First-principles data

crystal  symmetry  functional  remark  formation energy from the elements [eV per atom]
monoclinic Nb₂V₄N₃  C2  r²SCAN+rVV10  doubtful: it includes the strain energy of another functional's geometry  -1.09
monoclinic Ca₂AgAuP₂  C2/m  r²SCAN  -  -0.93
monoclinic Tl₄H₂SeSBr₂  Pm  MACE-MPA-0 (machine-learned potential)  -  -0.56
trigonal SrLaAg₂Ga₂  P3̄m1  r²SCAN+SOC  -  -0.45
cubic TiRhAs  F4̄3m  RPA@r²SCAN  -  -0.92
orthorhombic Zr₄CN₃  Pmmm  AM05  -  -1.82
AgHI2  I4/mcm  LDA  doubtful: it includes the strain energy of another functional's geometry  -0.17
MoZrTa2Si2  Fmm2  vdW-DF-cx  doubtful: it includes the strain energy of another functional's geometry  -0.54
cubic MnCoPtAl  F4̄3m  WC  -  -0.51
NbPt  Amm2  r²SCAN+rVV10  doubtful: it includes the strain energy of another functional's geometry  -0.55
Y4BiAsO4  Cmmm  LDA  -  -3.00
orthorhombic NiPt₂Cu  Pmmm  GGA-PBEsol  -  -0.09
tetragonal KNaLi₂Se₂  P4mm  r²SCAN  -  -1.38
CsK2CeCl6  R3  r²SCAN  -  -2.43
YTeBr  P4/nmm  vdW-DF2  -  -1.63
MgBi2F8  C2/m  r²SCAN+D3(BJ)  -  -2.94